First-principles data

According to r2SCAN+U, Li2MgMnF6 (R3) has a magnetic moment of 0.50 μB/atom.
At the r2SCAN meta-GGA level, Ni9IrGe2 (P4/mmm) shows a magnetic moment of 0.37 μB/atom.
At the r2SCAN meta-GGA level, Li3CeSe3 (R-3) shows a magnetic moment of 0.00 μB/atom.
At the r2SCAN+rVV10 level, Na4Sc3CrTe8 (R-3m) shows a magnetic moment of 0.00 μB/atom.
At the r2SCAN meta-GGA level, La3Ni (Cmcm) shows a magnetic moment of 0.02 μB/atom.
According to r2SCAN meta-GGA, La2CrSi2 (C2/m) has a magnetic moment of 0.00 μB/atom.
According to r2SCAN+rVV10, CrSnS3 (P21/m) has a magnetic moment of 0.00 μB/atom.
According to r2SCAN+rVV10, CsCeSiSe4 (P212121) has a magnetic moment of 0.14 μB/atom.
According to r2SCAN+U, Na4Cu(P3O9)2·4H2O (P-1) has a magnetic moment of 0.02 μB/atom.
At the r2SCAN+U level, Sr6CuRu2O12 (C2/m) shows a magnetic moment of 0.00 μB/atom.
According to r2SCAN meta-GGA, Mg3MnSe4 (P2/c) has a magnetic moment of 0.00 μB/atom.
According to r2SCAN meta-GGA, CuNiSe2 (P-1) has a magnetic moment of 0.00 μB/atom.